{"formula": "a-Si₃N₄ with 4.3 NH₂/nm² and 4.3 NH/nm²", "case": "reaction N-H* + Ru(EtCp)(dmpd) → N-Ru(EtCp)* + Hdmpd (Ru(EtCp)(dmpd) = (2,4-dimethylpentadienyl)(ethylcyclopentadienyl)ruthenium) at a full inhibitor layer of butanal (bound by butanal → C4H8O*; 0.9 per nm²), 10 Pa gas pressure, 1.16 nm² cell", "xc": "transition-state theory on optB88-vdW//r2SCAN+rVV10", "remark": "not checked against measurements; from a constrained structure, not a true saddle; its edge-sharing tetrahedra may be unusually reactive; one patch of a glass that a learned potential made; the slab has a lower form; with estimated vibrations", "log10 of the reverse rate constant in s⁻¹ (250 °C)": 6.1, "log10 of the reaction probability per collision (250 °C)": -7.3}
{"formula": "clean TiSi₂(001) with the C54 structure", "case": "reaction C4H10O3P* → C4H10O2P* + O* at a full inhibitor layer of butylphosphonic acid (bound by BuPO3H2 → PC4H10O3* + H*; 3.8 per nm²), 1.57 nm² surface unit cell", "xc": "transition-state theory on rev-vdW-DF2//r2SCAN+rVV10", "remark": "r2SCAN+rVV10 missed its lab check on layers' densities and losses; a higher saddle may lie on the way; the products may lie far above their lowest places; the slab has a lower form", "log10 of the reverse rate constant in s⁻¹ (250 °C)": 1.7}